* amorphous phase of In-Ga-Zn-O with 1:2:1 cation stoichiometry, In atom (bonded to 5 O at 2.06 to 2.39 Å), pristine, quenched model 6: HSE06 on r2SCAN geometries (remark: such values missed their lab check, which had only other elements; a learned potential made the glass) quadrupole coupling C_Q of ¹¹⁵In -343 MHz
* step H2O2* → OOH* + H* on hfac-precovered Ir(111) (1.9 hfac/nm²), 1.61 nm² cell, hfac: hexafluoroacetylacetonate: harmonic transition-state theory on RPBE//rev-vdW-DF2 (remark: an adsorbed state may be short-lived; the barrier may be far too high, as the path may not begin at the reactant's lowest pose; only an estimate, as no saddle converged; may be too fast, as any rise to the separated fragments isn't counted; a reactant or product has no intact minimum; further bonds break past the saddle; the reactant is unbound in this method, so this means little) log10 of the forward rate constant in s⁻¹ (200 °C) 8.9, log10 of the forward rate constant in s⁻¹ (300 °C) 9.6, log10 of the forward rate constant in s⁻¹ (400 °C) 10.1
* wurtzite GaN, substitutional Mn on the Ga site next to substitutional Al on the Ga site, charge 0, spin 2, about Cs symmetry, nucleus: Mn with 4 N at 1.95 to 2.02 Å, part of the defect and with the most spin: hybrid DFT (HSE06) (remark: transition-metal guests' couplings missed their lab check; the orbital term is left out, and may be large) principal ⁵⁵Mn hyperfine value (smallest in size) -57.4 MHz, principal ⁵⁵Mn hyperfine value (middle in size) -110 MHz, principal ⁵⁵Mn hyperfine value (largest in size) -126 MHz, core-polarization part of the isotropic ⁵⁵Mn hyperfine coupling -236 MHz
* β-Ga2O3 (C2/m), substitutional K on the Ga site, charge -2, on the Ga site with 6 O at 1.94 to 2.07 Å, atom: O with 2 Ga at 1.76 Å and 1 K at 2.29 Å, 2.3 Å from the defect: DFT (r2SCAN) Bader charge of O (ground state) -1.31 e, change in the Bader charge of O (from the perfect crystal) -0.01 e
* initially bare hexagonal La2O3(0001), after adsorbing 1.7 HBr per nm², 1.20 nm² cell: r2SCAN+rVV10 mean Bader charge before the modification (surface O bonded to 1 H of the added atoms) -1.38 e, mean Bader charge after the modification (surface O bonded to 1 H of the added atoms) -1.34 e, mean length of the intact back bonds to La before the modification (surface O bonded to 1 H of the added atoms) 2.348 Å, mean length of the intact back bonds to La after the modification (surface O bonded to 1 H of the added atoms) 2.580 Å
* splitting of surface-bound SiHCl3 into surface-bound SiCl3 and one hydrogen adatom on the Si termination of C54-TiSi2(111) precovered with N(CH3)2 at an areal density of 3.7 nm⁻², surface cell area 1.36 nm²: rev-vdW-DF2 (remark: this method missed its lab check on clean surfaces' barriers; the barrier may be too high, as the path starts above the reactants' lowest state; the layer rearranges into a higher form than its reference, and a lower one may exist; DFT didn't follow the whole path; the clean surface's value is doubtful) energy of the transition state less that on the clean surface, both relative to the gas 1.13 eV
* ZnTe (F-43m), fully relaxed (111)[11-2] shear deformation: DFT (r2SCAN) shortest Zn-Te distance (among the unstrained crystal's neighbours, at the highest stress) 2.62 Å, longest Zn-Te distance (among the unstrained crystal's neighbours, at the highest stress) 2.85 Å
* polar Pca2₁ phase of ZrO2 with 3.12 cat.% Be and compensating vacancies on 1.56% of O sites, (001) epitaxial film, -2% biaxial strain, alloy modeled by one Zr31BeO63 SQS, polarization reversal of 32 formula units along the lowest path found without constraints: DFT (LDA) (remark: not checked against measurements) switching barrier 10.6 meV per formula unit
* monoclinic HfO2 (P21/c), C on O's site next to a vacancy of O, on the O site with 4 Hf neighbours at a mean 2.20 Å and the O site with 4 Hf neighbours at a mean 2.20 Å, net spin 1 μB at charge -1 and 0 μB at charge -2, in a metastable form at charge -1: HISS (remark: such values missed their lab check) relaxation energy (charge -1, from the geometry of charge -2) 0.97 eV, Huang Rhys factor (charge -1, from the geometry of charge -2) 29, effective phonon energy (charge -1, along the -1/-2 configuration coordinate) 27 meV, relaxation energy (charge -2, from the geometry of charge -1) 0.94 eV, Huang Rhys factor (charge -2, from the geometry of charge -1) 28, effective phonon energy (charge -2, along the -1/-2 configuration coordinate) 27 meV
* gas-phase protolysis MoH2Cp2 + CH3CH2OH → MoH(CH3CH2O)Cp2 + H2: ωB97X-D3(BJ) reaction entropy at 298 K and 1 bar -54.1 J/(mol K), zero-point contribution to the reaction enthalpy -19.1 kJ/mol
* Sn-doped α-Ga2O3 (R-3c) with 3.12% of the Ga sites substituted (1.3×10²¹ cm⁻³), periodic neutral impurities, r2SCAN lattice of the undoped host, spin-orbit coupling neglected: HSE06 on r2SCAN geometries (remark: not checked against measurements) band velocity relative to the undoped band's (corrected for the array's band folding, at the Fermi surface) 1.01, spectral weight kept by the unfolded band (at the Fermi surface) 92 %, share of the band on Sn (at the Fermi surface) 7.4 %, share of the band on the replaced atom before doping (at the Fermi surface) 1.6 %
* RhSi (Pnma), free-standing wire, 0.84 nm across and running along [001],, 26 atoms per unit cell, composition Rh13Si13: RPBE on rescaled r2SCAN geometries (remark: not checked against measurements; partly reconstructed from the ideal cut) excess energy over the bulk crystal (0 K) 0.723 eV/atom, excess energy per nominal surface area (0 K) 1.75 J/m²